Computed values

tetragonal Ba<sub>2</sub>ZnHfSnO<sub>3</sub> (space group P4/nmm, no. 129) by r²SCAN → shear elastic modulus 52 GPa, E 130 GPa
triclinic CsLiMg<sub>3</sub>(BF<sub>4</sub>)<sub>8</sub> (space group P-1, no. 2) by r²SCAN → area fraction of the dominant facet family in the Wulff shape 56 %, flatness of the equilibrium crystal shape 2.19, degree of elongation of the equilibrium particle shape 1.16, energy of formation of a 5 nm nanocrystal -3.250 eV atom⁻¹
monoclinic Cs<sub>3</sub>Ir<sub>8</sub>O<sub>16</sub> (space group C2/m, no. 12) by r²SCAN → ρ 7.74 g/cm³, energy relative to competing phases 77 meV per atom, E<sub>coh</sub> per atom 4.83 eV atom⁻¹, electronic density of states at the Fermi level N(E<sub>F</sub>) 0.65 per eV per atom
GaV2O4 (space group I41/amd) by r²SCAN → magnetic moment 0.00 μ_B/atom
hexagonal NiRuP (space group P-62m, no. 189) by r²SCAN → volume 11.6 Å3/atom
Sc3SiB6 (space group Pmma) by PBEsol → computed electronic band gap 0.00 eV
orthorhombic Cu<sub>2</sub>SnTe<sub>3</sub> (space group Imm2, no. 44), (010) surface by r2SCAN+rVV10 → work function φ 4.55 eV
BeWN2 (space group R3m) by r²SCAN → bulk modulus B<sub>0</sub> 307 GPa
monoclinic MgC<sub>2</sub>O<sub>4</sub> (space group P2<sub>1</sub>/c, no. 14) by HSE06 → computed electronic band gap 5.30 eV
rhombohedral CaCdS<sub>2</sub> (space group R-3m, no. 166) by r2SCAN+rVV10 → formation energy from the elements -1.60 eV atom⁻¹
orthorhombic Cd<sub>2</sub>SiO<sub>3</sub>F<sub>2</sub> (space group Cmc2<sub>1</sub>, no. 36) by HSE06 → formation energy from the elements -2.18 eV atom⁻¹
rhombohedral Ta<sub>9</sub>Au<sub>2</sub> (space group R-3m, no. 166), (0001) surface by RPBE → DFT-RPBE CO adsorption energy -2.06 eV
trigonal TiMo<sub>2</sub> (space group P-3m1, no. 164) by r²SCAN → ρ 8.47 g/cm³, energy relative to competing phases 51 meV per atom, E<sub>coh</sub> per atom 5.41 eV atom⁻¹, electronic density of states at the Fermi level N(E<sub>F</sub>) 1.00 per eV per atom
Ta5Mo2C5 (space group I4/mmm), (001) surface by r²SCAN → γ<sub>surf</sub> 1.77 J m-2
tetragonal NaLi<sub>10</sub>Ca<sub>4</sub>NbSi<sub>4</sub>S<sub>20</sub> (space group I-42m, no. 121) by HSE06 → computed band-gap energy (incl. SOC) 2.64 eV
orthorhombic Ca<sub>5</sub>Pd<sub>24</sub>Ag<sub>3</sub> (space group Cmm2, no. 35) by r²SCAN → shear elastic modulus 38 GPa, E 103 GPa
hexagonal K<sub>2</sub>Ag (space group P6<sub>3</sub>/mmc, no. 194), (11-23) surface by r2SCAN+rVV10 → γ<sub>surf</sub> 0.05 J m-2
rhombohedral GdHg<sub>8</sub>Zn<sub>7</sub>PSe<sub>8</sub>S<sub>7</sub> (space group R3m, no. 160) by HSE06 → computed electronic band gap 0.74 eV
trigonal Zr<sub>3</sub>Be<sub>2</sub>Pb<sub>2</sub>Si<sub>2</sub> (space group P-3m1, no. 164) by r²SCAN → bulk modulus B<sub>0</sub> 93 GPa
orthorhombic Tc<sub>2</sub>NiRu (space group Cmcm, no. 63) by r²SCAN → ρ 11.34 g/cm³, energy relative to competing phases 13 meV per atom, E<sub>coh</sub> per atom 5.94 eV atom⁻¹, electronic density of states at the Fermi level N(E<sub>F</sub>) 0.71 per eV per atom
tetragonal Pb<sub>4</sub>Zr<sub>3</sub>TiO<sub>12</sub> (space group I4mm, no. 107), (100) surface by r2SCAN+rVV10 → EA (semi-local DFT) 2.81 eV, IE (semilocal DFT) 5.48 eV
trigonal PdZr<sub>5</sub>Mo<sub>12</sub>O<sub>48</sub> (space group P-3, no. 147) by r2SCAN+rVV10 → formation energy from the elements -2.37 eV atom⁻¹
rhombohedral LiPtSc<sub>6</sub>I<sub>12</sub> (space group R-3, no. 148), (11-20) surface by r2SCAN+rVV10 → ΔE<sub>ads</sub>(CO) with the XC functional of this run -0.72 eV, bond length of adsorbed CO 1.127 angstrom
orthorhombic Y<sub>2</sub>S<sub>3</sub> (space group Fddd, no. 70) by r2SCAN+rVV10 → formation energy from the elements -2.40 eV atom⁻¹; vs experiment: Y2S3 (P21/m): formation enthalpy -1180 kJ/mol (298 K)
tetragonal Nb<sub>3</sub>Ir (space group P4/mmm, no. 123) by r²SCAN → computed electronic band gap 0.00 eV; vs experiment: Nb3Ir (A15, Pm-3n): band gap 0 eV (a metal, no gap)
orthorhombic CrRhO<sub>3</sub> (space group Pna2<sub>1</sub>, no. 33) by HSE06 → maximum on-site magnetic moment 2.42 μ_B, magnetisation μ<sub>0M</sub> 0.72 T, energetic preference for ferromagnetism over the lowest-lying alternative ordering 2 meV per magnetic atom
trigonal TiRu<sub>2</sub>OsAl<sub>2</sub> (space group P-3m1, no. 164) by RPBE → N adsorption energy (RPBE) -1.04 eV
tetragonal HfZrCN (space group P4/nmm, no. 129) by r²SCAN → volume 12.3 Å3/atom
BeSiN2 (space group Pmc21) by r²SCAN → formation energy from the elements -1.39 eV atom⁻¹
Cs3TlW2S8 (space group Pc), (010) surface, against: water by band alignment (HSE06, as a correction to r2SCAN+rVV10) → HSE06 driving force for photocatalytic H₂ evolution at pH 7 0.80 eV, E(O₂/H₂O) − E<sub>V</sub> (HSE06, pH 7) 0.85 eV, min(HER margin, OER margin) at pH = 7 (HSE06, most stable surface) 0.80 eV
cubic ScPt<sub>7</sub> (space group Fm-3m, no. 225) by PBEsol → shear elastic modulus 80 GPa, E 217 GPa
Hf3B5Bi (space group P-3m1), no spin by r²SCAN → volume 12.9 Å3/atom